DFT results

Q: What does HSE06 hybrid DFT give for a Hg3 S1 Te2(100) slab (Cmc2₁) (film thickness 13.4 Å)?
A: The calculated electronic band gap is 1.1 eV.

Q: What does r2SCAN+rVV10 give for Ta2Cr (I4/mmm)?
A: The average DOS within approximately ±0.2 eV of the Fermi level is 1.107 states/eV per atom and the average Fermi velocity is 3.848 10⁵ m/s.

Task: estimate the r2SCAN+rVV10 result for Ba1 H4 O4 P2 (Ccce).
Answer: calculated widest gap in the density of states around E_F 5.468 eV and calculated occupied-unoccupied gap 5.468 eV

Q: What does HISS give for Cs substituting for Ba (site 1 of 2) in Ba3InSb2O9 (P-3m1) (16.7% Cs)?
A: The average DOS within approximately ±0.4 eV of the Fermi level is 0.031 states/eV per atom.